Simulation summary

SnGe4SiN8 [C2/m], antimony substitutional on germanium (Sb(Ge)) (4-fold site), 1 in 8 by PET-OMat-S (machine-learned potential) → substitution energy 1.74 eV
TaTi7Si8 [Pmmm], niobium substitutional on titanium (Nb(Ti)) (site 5 of 5), 1 in 14 by MACE-MPA-0 (machine-learned potential) → substitution energy 0.39 eV
Te2Se [C2], bismuth substitutional on selenium (Bi(Se)), 1 in 8 by DFT-PBE (remark: doubtful: it includes the strain energy of another functional's geometry) → substitution energy 0.16 eV
Se [P3121], bismuth on a lattice site (Bi(Se)), under -2.25% of biaxial strain in the (0001) plane, 1 in 27 by DFT (LDA) → substitution energy 0.02 eV